Computed values

LDA run on polar orthorhombic (Pca21) HfO2 with Tb on 12.5% of the cation sites and compensating vacancies on 3.12% of the O sites, stress-free, one quasi-random Hf28Tb4O62 cell, uniform polarization reversal with oxygen crossing the cation planes, through Pbcm (remark: the same calculation in r2SCAN+rVV10 missed its lab check; real films switch at far lower fields) finished: Ec (intrinsic, max. path slope, forward) = 23.1 MV/cm, intrinsic coercive field from the maximum slope of the switching path, backward = 29.5 MV/cm
LDA run on ZrO₂:S in the polar Pca21 orthorhombic phase, 6.25% anion-site substitution, stress-free Zr₃₂O₆₀S₄ supercell, uniform ferroelectric switching through the tetragonal phase (remark: the same calculation in r2SCAN+rVV10 missed its lab check; the tetragonal structure is distorted; real films switch at far lower fields) finished: Ec (intrinsic, max. path slope, forward) = 20.2 MV/cm, intrinsic coercive field from the maximum slope of the switching path, backward = 21.6 MV/cm
r2SCAN+rVV10 run on Y,Nb-codoped polar orthorhombic ZrO₂ (Pca2₁) with 6.25% Y and 6.25% Nb on the cation sites, Zr₂₈Y₂Nb₂O₆₄ SQS (one configuration), (001) film strained biaxially by +2%, collective polarization reversal with role reversal of polar and spacer layers (remark: this method missed its lab check; the path passes a structure below both polar states; real films switch at far lower fields) finished: Ec (intrinsic, max. path slope, forward) = 19.2 MV/cm, intrinsic coercive field from the maximum slope of the switching path, backward = 26.2 MV/cm
LDA run on wurtzite AlN co-doped with In (8.33% of cation sites) and La (8.33% of cation sites), zero external stress, single Al₄₀In₄La₄N₄₈ SQS cell, concerted ferroelectric switching via layered hexagonal geometry (remark: the same calculation in r2SCAN+rVV10 missed its lab check; real films switch at far lower fields) finished: Ec (intrinsic, max. path slope, forward) = 30.7 MV/cm, intrinsic coercive field from the maximum slope of the switching path, backward = 29.9 MV/cm
r2SCAN run on Al,Mo-codoped polar orthorhombic HfO₂ (Pca2₁) with 12.5% Al and 6.25% Mo on the cation sites, stress-free boundary conditions, one quasirandom Hf₂₆Al₄Mo₂O₆₄ simulation cell, whole-cell polarization switching that swaps polar and spacer layers (remark: the same calculation in r2SCAN+rVV10 missed its lab check; real films switch at far lower fields) finished: Ec (intrinsic, max. path slope, forward) = 14.2 MV/cm, intrinsic coercive field from the maximum slope of the switching path, backward = 14.7 MV/cm
PBEsol run on wurtzite AlN co-doped with B (4.17% of cation sites) and Lu (4.17% of cation sites), zero external stress, single Al₄₄B₂Lu₂N₄₈ SQS cell, concerted ferroelectric switching via layered hexagonal geometry (remark: the same calculation in r2SCAN+rVV10 missed its lab check; real films switch at far lower fields) finished: Ec (intrinsic, max. path slope, forward) = 28.3 MV/cm, intrinsic coercive field from the maximum slope of the switching path, backward = 28.5 MV/cm
PBEsol run on polar orthorhombic (Pca21) Hf0.5Zr0.5O2, (011) film at -1% biaxial strain, one quasi-random Hf16Zr16O64 cell, uniform polarization reversal with oxygen crossing the cation planes, through Pbcm (remark: the same calculation in r2SCAN+rVV10 missed its lab check; real films switch at far lower fields) finished: Ec (intrinsic, max. path slope, forward) = 16.4 MV/cm, intrinsic coercive field from the maximum slope of the switching path, backward = 16.4 MV/cm
r2SCAN run on wurtzite AlN with Zr on 6.25% of the cation sites and compensating vacancies on 2.08% of the cation sites, (0001) film at +1% biaxial strain, one quasi-random Al44Zr3N48 cell, uniform polarization reversal through the layered hexagonal structure (remark: the same calculation in r2SCAN+rVV10 missed its lab check; real films switch at far lower fields) finished: Ec (intrinsic, max. path slope, forward) = 27.2 MV/cm, intrinsic coercive field from the maximum slope of the switching path, backward = 27.2 MV/cm